Computed values

AFQMC run on rock-salt CaO, P = 8 GPa finished: bulk modulus B = 148 GPa; vs experiment: CaO (rock salt, Fm-3m) at ambient pressure: bulk modulus 117 GPa (298 K, adiabatic, pulse ultrasonics)
PBEsol run on CaMgCd₂O₄ (space group Cmmm, No. 65) finished: bulk modulus B = 138 GPa
HISS run on TlPbI₃ (space group R3̄, No. 148) finished: bulk modulus B = 14 GPa
PET-OMAD-S (machine-learned potential) run on PtTiCuAl₃ (space group Pmm2, No. 25) finished: bulk modulus B = 112 GPa
HSE06 run on Ti₂NiAl₃ (space group R3̄m, No. 166) finished: bulk modulus B = 139 GPa
PBEsol run on InGa₂NAs₂ (space group Imm2, No. 44) finished: bulk modulus B = 84 GPa
r2SCAN run on Pt₅Ge (space group C2/m, No. 12) finished: bulk modulus B = 220 GPa
PET-OMAD-S (machine-learned potential) run on LaNiSiN (space group P4/nmm, No. 129) finished: bulk modulus B = 127 GPa
PET-OMat-S (machine-learned potential) run on LiRhTe₂ (space group P3̄m1, No. 164) finished: bulk modulus B = 51 GPa
PBEsol run on YHfPt₄Ge₂ (space group P6̄m2, No. 187) finished: bulk modulus B = 173 GPa
GAM run on Pb₂AlTaO₆ (space group Fm3̄m, No. 225) finished: bulk modulus B = 162 GPa
PET-OMat-S (machine-learned potential) run on YAuNiGe₂ (space group I4̄m2, No. 119) finished: bulk modulus B = 104 GPa
MACE-MPA-0 (machine-learned potential) run on SrCu₂Cd (space group R3̄m, No. 166) finished: bulk modulus B = 36 GPa
SG4 run on KGeBi (space group R3m) finished: bulk modulus B = 25 GPa
PBEsol run on Ru₃Al₅ (space group P4mm, No. 99) finished: bulk modulus B = 135 GPa
PBEsol run on RbPtO₆I (space group P312, No. 149) finished: bulk modulus B = 56 GPa
PET-OMat-S (machine-learned potential) run on Mg2Zn2STe3 (space group Pm) finished: bulk modulus B = 40 GPa
r2SCAN run on CsSeO₄ (space group P1̄, No. 2) finished: bulk modulus B = 15 GPa
PBEsol run on Sc₂TlO₄F (space group C2/m, No. 12) finished: bulk modulus B = 151 GPa
PET-OMat-S (machine-learned potential) run on In₂PAs (space group R3̄m, No. 166) finished: bulk modulus B = 48 GPa
r2SCAN run on LaTi₂Si₂C (space group P4/mmm, No. 123) finished: bulk modulus B = 135 GPa
PBEsol run on HfTiCu₄In₂ (space group P4/mmm, No. 123) finished: bulk modulus B = 137 GPa
CHGNet 0.3.0 (machine-learned potential) run on Sc₂HfWO (space group P4/mmm, No. 123) finished: bulk modulus B = 120 GPa
PBEsol run on BeGePAs (space group I2₁2₁2₁, No. 24) finished: bulk modulus B = 82 GPa